Simulation summary

crystal & symmetry & case & method & remark & result & experimental value \\
\hline
OsSbTe & P21/c & (010) surface, 9.8 Å film & HSE03 & doubtful: it includes the strain energy of another functional's geometry & surface energy σ 1.18 J/m2 & - \\
Fe3Pt & - & (100) film, about 7 Å thick, with Mn for the outermost Fe & PBEsol & - & net spin moment 2.51 μB/atom & - \\
Al2InSi3C3N3 & P31m & - & PBEsol & - & average ε$_{∞}$ 6.306; orientationally averaged refractive index in the long-wavelength limit 2.511 & - \\
rhombohedral Bi2Te3 & R-3m & sheet, 1 layer & r2SCAN+rVV10 & - & electron affinity (EA) 4.34 eV & Bi2Te3 (R-3m): electron affinity = 5.2 eV \\